Calculated properties

A Zr-for-Sc substitution in ScAlCO (P63mc, no. 186) (Δμ at the growth limit of lowest defect ΔHf) was studied in r2SCAN with HSE06 band edges, where its formation energy with Fermi level at valence band top (charge +1) equals -0.67 eV and its formation energy with Fermi level at valence band top (charge 0) equals 1.14 eV.